Formula & Symmetry & Method & net magnetization [μB per atom] \\
\hline
LaPtSi & I4$_1$md & DFT (r2SCAN) & 0.0 \\